formula  symmetry  case  method  ground-state q_Bader(O) [e]  O Bader charge variation ΔQ with respect to the perfect lattice [e]
monoclinic HfO₂  P2₁/c  F-La pair (Fᵢ–La_Hf), charge -2, atom: O with 2 Hf at 2.00 to 2.09 Å, 1 La at 2.35 Å, 1 F at 2.38 Å and 1 O at 2.39 Å, 2.3 Å from the defect  r²SCAN  -1.28  0.01